Simulation summary

## Ta(AsO3)(TeO3) (P21, monoclinic)
r2SCAN, static, by perturbation theory results
powder-averaged static SHG coefficient: 3.93 pm/V
static SHG d_max (parallel polarizations): 6.62 pm/V

## CaGeP2S6 (P1, triclinic)
r2SCAN, static, by perturbation theory results
powder-averaged static SHG coefficient: 13.26 pm/V
static SHG d_max (parallel polarizations): 30.92 pm/V